Simulation summary

r2SCAN predicts that AlN (aluminum nitride) [P6_3mc, #186] (wurtzite-type, equal biaxial tensile strain parallel to (10-10), out-of-plane lattice parameter optimized) has a volumetric strain under a biaxial strain of 0.8% of 1.1 %, a volumetric strain under a biaxial strain of 2% of 2.9 %, a volumetric strain under a biaxial strain of 4% of 5.8 %, a volumetric strain under a biaxial strain of 6% of 8.8 %, a volumetric strain under a biaxial strain of 8% of 11.9 % and a volumetric strain under a biaxial strain of 10% of 15.1 %.
r2SCAN-D4/SMD//B3LYP-D4 with no outer waters predicts that the aqueous conversion of [Zn(CH3S)(H2O)4]⁺ (distorted trigonal bipyramidal, singlet, ligand bound by 1 thiol S) to [Zn(CH3S)(H2O)5]⁺ (octahedral, singlet, ligand bound by 1 thiol S) (balanced by liquid water; ligand, in any protonation state: methanethiolate) (remark: not checked against measurements) has a ΔG° at 25 °C of 5.8 kJ/mol.